Computed values

crystal; space group; system; functional; remark; result
tetragonal Al2CoTi2; I4mm; -; HSE06; -; D(E) averaged from about 0.4 eV below to about 0.4 eV above EF 0.477 states/eV per atom
Sc6IrAg5; Immm; -; SG4; -; D(E) averaged from about 0.4 eV below to about 0.4 eV above EF 0.823 states/eV per atom
tetragonal Fe2SrPAs; I4mm; Sn on the As site, 1 in 5; r2SCAN; -; D(E) averaged from about 0.4 eV below to about 0.4 eV above EF 0.658 states/eV per atom
A15 V3Ge; -; Mg on the Ge site, 1 in 8; BLYP; -; D(E) averaged from about 0.4 eV below to about 0.4 eV above EF 1.328 states/eV per atom
tetragonal GaRu5Zr4; P4/mmm; -; PBEsol; -; D(E) averaged from about 0.4 eV below to about 0.4 eV above EF 0.319 states/eV per atom
La2Pt3NiSi4; C222; As substituting for Si (site 2 of 3), 1 in 12; r2SCAN; -; D(E) averaged from about 0.4 eV below to about 0.4 eV above EF 0.504 states/eV per atom
hexagonal ordered Ta0.375Nb0.625N; P-6m2; -; LAK; -; D(E) averaged from about 0.4 eV below to about 0.4 eV above EF 0.169 states/eV per atom
D022 Pd3V; I4/mmm; -; r2SCAN; -; "D(E) averaged from about 0.4 eV below to about 0.4 eV above EF 0.880 states/eV per atom; spin polarization near the Fermi level 36.72 %; maximum local spin moment 1.368 μB"
monoclinic Pb3SnAu2Sr3; Cm; -; SOGGA; -; "D(E) averaged from about 0.4 eV below to about 0.4 eV above EF 0.418 states/eV per atom; energy relative to the composition-weighted average of Sr3Au2Sn4 and Sr3Au2Pb4 in their C2/m forms 7.716 meV/atom"
CoCu; P3m1; Fe substituting for Co (site 4 of 4), 6.25% Fe; HISS; doubtful: the run may have ended in a false, metastable or unconverged electronic or spin state; "D(E) averaged from about 0.4 eV below to about 0.4 eV above EF 0.230 states/eV per atom; spin polarization near the Fermi level -3.52 %; net spin magnetisation per cell 30.62 μB; maximum local spin moment 3.372 μB"
tetragonal Al11NbTi4; P4mm; Ta on the Nb site, 1 in 4; vdW-DF-C09; -; D(E) averaged from about 0.4 eV below to about 0.4 eV above EF 0.433 states/eV per atom
hexagonal Co6ScGe6; P6/mmm; -; r²SCAN+rVV10; -; D(E) averaged from about 0.4 eV below to about 0.4 eV above EF 0.551 states/eV per atom
hexagonal Zr4AsN2S; P-6m2; -; HISS; -; D(E) averaged from about 0.4 eV below to about 0.4 eV above EF 0.306 states/eV per atom
cubic SnPdBa; P213; -; AM05; -; D(E) averaged from about 0.4 eV below to about 0.4 eV above EF 0.369 states/eV per atom
trigonal AlB3P2As2; P3m1; -; LDA; -; D(E) averaged from about 0.4 eV below to about 0.4 eV above EF 0.151 states/eV per atom
rhombohedral Cu5Mo; R-3c; neutral missing Cu atom (next to 9 Cu and 3 Mo), 36-atom cell; HISS; -; D(E) averaged from about 0.4 eV below to about 0.4 eV above EF 0.472 states/eV per atom